We ran PBEsol on HSE06 geometries on Rh incorporated on the Zr sublattice (Rh_Zr) in baddeleyite (zirconium(IV) oxide) (charge 0, spin 1/2, about C1 symmetry, nucleus: O with 1 Rh at 1.90 Å and 2 Zr at 2.10 to 2.19 Å, 1.9 Å from the atom with the most spin) and found that its ¹⁷O A_iso is -6.67 MHz, its anisotropic ¹⁷O hyperfine coupling constant b (A∥ = a + 2b) is -22.4 MHz, its nuclear quadrupole coupling constant of ¹⁷O is -4.76 MHz and its Voronoi spin population of the atom is 0.147 electrons.
When the Nb-Y pair (Nb_Hf–Y_Hf) in baddeleyite-type hafnium(IV) oxide (charge +1, spin 1/2, about C1 symmetry, nucleus: O with 3 Hf at 2.03 to 2.16 Å, 2.74 Å from the atom with the most spin) is calculated with DD-PBE0 on HSE06 geometries, the ¹⁷O A_iso is -10.0 MHz, the anisotropic ¹⁷O hyperfine coupling constant b (A∥ = a + 2b) is -11.1 MHz, the nuclear quadrupole coupling constant of ¹⁷O is -1.36 MHz and the Voronoi spin population of the atom is 0.064 electrons.